Calculated properties

| Crystal | Space group | System | Method | Ground-state Bader charge of O [e] | Defect-induced change in the Bader charge on oxygen [e] |
|---|---|---|---|---|---|
| HfZrO4 | Pc | Si on Hf's site next to a vacancy of O, polar orthorhombic phase, Hf and Zr in alternate (001) planes, charge +2, on the O site with 2 Hf at 2.04 to 2.14 Å and 1 Zr at 2.17 Å, atom: O with 1 Si at 1.68 Å, 2 Zr at 2.24 to 2.74 Å and 1 Hf at 2.77 Å, 1.7 Å from the defect | r²SCAN | -1.53 | -0.19 |